HISS predicts that a Te–vacancy defect pair (Te_{As}–V_{As}) in ZB GaAs (total magnetization (μB): 0 for q = +2, 1 for q = +1) (remark: one charge is never the lowest (negative U)) has a mass-weighted lattice relaxation ΔQ between the +2 and +1 charge states of 5.33 amu^½ Å and a largest single-atom relaxation between charge states +2 and +1 of 0.57 Å.
hybrid DFT (HSE06) gives a Zn–Co defect pair (Zn_{Si}–Co_{i}) in diamond cubic Si (total magnetization (μB): 1 for q = 0, 2 for q = -1) (remark: the spin is unsure) a mass-weighted lattice relaxation ΔQ between the 0 and -1 charge states of 1.56 amu^½ Å and a largest single-atom relaxation between charge states 0 and -1 of 0.11 Å.
hybrid DFT (HSE06) gives a Si vacancy near the pseudomorphic Si0.5Ge0.5/Si(001) interface (2.0 Å from interface 1 into the Si, bonded to 4 Si atoms) (remark: one site in one model; one charge is only metastable; a nearby site is lower; a lower state of another sort isn't counted; this method missed its lab check) a 1D configuration coordinate offset ΔQ, charge states +2/0 of 7.3 amu^½ Å.
hybrid DFT (HSE06) predicts that interstitial H near the interface of SiO2 on Si(111) (3.4 Å into the amorphous SiO2 from interface 1, bonded to 1 O at charge +1, bonded to 1 Si at charge -1) (remark: one site in one model; includes a wider rearrangement of the stack; its rebonding leaves an atom further out short of a bond; this method missed its lab check; includes rebonding) has a 1D configuration coordinate offset ΔQ, charge states +1/-1 of 15.5 amu^½ Å.
DFT (r2SCAN) gives a Sc–H defect pair (Sc_{Hf}–H_{i}) in ZrHfO4 (Pc, No. 7) (total magnetization (μB): 1 for q = +1, 0 for q = 0, metastable minimum for q = +1) (remark: one charge would lose its carrier to a band) a mass-weighted lattice relaxation ΔQ between the +1 and 0 charge states of 2.16 amu^½ Å and a largest single-atom relaxation between charge states +1 and 0 of 0.14 Å.
HISS predicts that Hf at the Y position (Hf_{Y}) in cubic Y2O3 (Y site with O coordination number 6 and average bond distance 2.28 Å, supercell moment 1 μB for charge 0, 0 μB for charge -1, metastable atomic arrangement for charge -1) has a mass-weighted lattice relaxation ΔQ between the 0 and -1 charge states of 2.16 amu^½ Å and a largest single-atom relaxation between charge states 0 and -1 of 0.11 Å.
DD-r2SCAN predicts that Te at the O position (Te_{O}) in wurtzite ZnO (P6_3mc, No. 186) (total magnetization (μB): 0 for q = +2, 1 for q = +1) has a mass-weighted lattice relaxation ΔQ between the +2 and +1 charge states of 7.97 amu^½ Å and a largest single-atom relaxation between charge states +2 and +1 of 0.86 Å.
DFT (r2SCAN) gives a vacancy of Si in ZrSiO4 (I41/amd) (net spin 0 μB at charge -2 and 1 μB at charge -3, in a metastable form at charge -2) (remark: one charge is never the lowest (negative U)) a mass-weighted lattice relaxation ΔQ between the -2 and -3 charge states of 6.70 amu^½ Å and a largest single-atom relaxation between charge states -2 and -3 of 1.25 Å.
hybrid DFT (HSE06) predicts that a Si–Si defect pair (Si_{Hf}–Si_{Hf}) in monoclinic HfO2 (total magnetization (μB): 1 for q = +1, 0 for q = 0) has a mass-weighted lattice relaxation ΔQ between the +1 and 0 charge states of 3.51 amu^½ Å and a largest single-atom relaxation between charge states +1 and 0 of 0.25 Å.
hybrid DFT (HSE06) gives a La vacancy (V_{La}) in rhombohedral AlLaO3 (R-3c, No. 167) (total magnetization (μB): 3 for q = 0, 2 for q = -1) (remark: the spin is unsure) a mass-weighted lattice relaxation ΔQ between the 0 and -1 charge states of 3.06 amu^½ Å and a largest single-atom relaxation between charge states 0 and -1 of 0.20 Å.
hybrid DFT (HSE06) predicts that a Ge–N defect pair (Ge_{Ga}–N_{i}) in wurtzite GaN (total magnetization (μB): 1 for q = +1, 0 for q = 0) has a mass-weighted lattice relaxation ΔQ between the +1 and 0 charge states of 2.19 amu^½ Å and a largest single-atom relaxation between charge states +1 and 0 of 0.21 Å.
hybrid DFT (HSE06) gives interstitial H near the interface of non-crystalline Al2O3 on β-Ga2O3(-201) (4.3 Å into the β-Ga2O3 from interface 1, bonded to 1 O at charge +1, bonded to 2 Ga at charge -1) (remark: one site in one model; one charge is only metastable; this method missed its lab check; includes rebonding) a 1D configuration coordinate offset ΔQ, charge states +1/-1 of 5.7 amu^½ Å.